| Formula | Space group | System | Method | Remark | Defect formation energy [eV] |
|---|---|---|---|---|---|
| alpha-AlCaF₅ | - | V_F⁰ defect (site 1 of 3), supercell size: 28 atoms, reference: pure elements | PBE | - | 6.6 |
| rhombohedral PtTe | R-3m, no. 166 | Oᵢ⁰ defect, platinum-rich, 28 atoms/cell | r²SCAN+rVV10 | - | -0.4 |
| ZnSnN2 | P-6m2 | neutral Zn-on-Sn antisite, 32-atom cell, from the pure elements | PBEsol | - | 0.7 |
| tetragonal MnCaSi | P4/nmm, no. 129 | V_Mn⁰ defect, supercell size: 24 atoms, reference: pure elements | SevenNet-0 (machine-learned potential) | - | 0.9 |
| monoclinic SnGe₃Si₂N₈ | Pm, no. 6 | V_N⁰ defect (site 1 of 8), supercell size: 28 atoms, reference: pure elements | PET-OMat-S (machine-learned potential) | - | 3.6 |
| trigonal Ga₂InP₂Sb | P3m1, no. 156 | V_P⁰ defect (next to 4 Ga), supercell size: 24 atoms, reference: pure elements | PBEsol | - | 2.1 |
| tetragonal CuW | P4/mmm, no. 123 | Hᵢ⁰ defect, copper-rich, 32 atoms/cell | PET-MAD-S 1.6 (machine-learned potential) | - | 0.5 |
| monoclinic Cd₅S₂SeTe₂ | Cm, no. 8 | Liᵢ⁰ defect, supercell size: 30 atoms, reference: pure elements | WC | doubtful: it includes the strain energy of another functional's geometry | -0.5 |
| trigonal PbSi₅C₆ | P3m1, no. 156 | Si_C⁰ defect (site 2 of 6), supercell size: 36 atoms, reference: pure elements | PBE | doubtful: it includes the strain energy of another functional's geometry | 3.1 |
| trigonal Ga₂AlIn₃N₆ | P31m, no. 157 | V_N⁰ defect (next to 1 Ga and 3 In), supercell size: 36 atoms, reference: pure elements | MACE-MPA-0 (machine-learned potential) | - | 1.0 |
| tetragonal Nb₂TaTiC₄ | P4mm, no. 99 | V_C⁰ defect (next to 5 Nb and 1 Ti), supercell size: 32 atoms, reference: pure elements | PET-OMAD-S (machine-learned potential) | - | 0.3 |
| rhombohedral Al₂Ga₂As₃Sb | R3m, no. 160 | V_As⁰ defect (next to 4 Al), supercell size: 32 atoms, reference: pure elements | LDA | doubtful: it includes the strain energy of another functional's geometry | 3.9 |
| hexagonal AlGaIn₂O₆ | P-6m2, no. 187 | Al_In⁰ defect, supercell size: 30 atoms, reference: pure elements | PBEsol | - | -3.0 |
| trigonal Zr₂CN | P-3m1, no. 164 | V_Zr⁰ defect (next to 6 C), supercell size: 36 atoms, reference: pure elements | PBE | - | 8.4 |
| orthorhombic MoB | - | V_Mo⁰ defect, molybdenum-rich, 28 atoms/cell | r2SCAN | doubtful: it includes the strain energy of another functional's geometry | 2.1 |
| rhombohedral RuBiO₃ | R3c, no. 161 | V_Ru⁰ defect, supercell size: 30 atoms, reference: pure elements | PBE | doubtful: it includes the strain energy of another functional's geometry | -0.3 |